Calculated properties

Compound  Symmetry  Case  Theory  Result
Tl2AgSb  #38  -  HSE  density of states within about 0.2 eV of the Fermi level 0.254 states/eV per atom
Nb6Cr2Sn  #44  +1.5% equibiaxial strain in (001)  MS2  density of states within about 0.2 eV of the Fermi level 1.012 states/eV per atom
LaCoH5  #71  -  TASK  density of states within about 0.2 eV of the Fermi level 0.084 states/eV per atom
AlPd3  #221  -  GGA-PBEsol  density of states within about 0.2 eV of the Fermi level 0.804 states/eV per atom; mean Fermi velocity 3.524 10⁵ m/s
InMgSb  #160  -3.6% equibiaxial strain in (0001)  HSE  density of states within about 0.2 eV of the Fermi level 0.292 states/eV per atom
hafnium mononitride  #194  -0.75% strain applied along the [0001] axis  r2SCAN+rVV10  density of states within about 0.2 eV of the Fermi level 0.241 states/eV per atom; energy relative to the unstrained cell 1.067 meV/atom; uniaxial stress, positive in tension -4.163 GPa
CrPd3  #139  7.5 GPa  GGA-PBEsol  density of states within about 0.2 eV of the Fermi level 1.207 states/eV per atom; spin polarisation near the Fermi level 56.74 %; largest spin moment on one atom 2.508 μB
TiWAl6  #12  -0.5% strain applied along the [100] axis  GGA-PBEsol  density of states within about 0.2 eV of the Fermi level 0.236 states/eV per atom; energy relative to the unstrained cell 0.308 meV/atom; uniaxial stress, positive in tension -1.258 GPa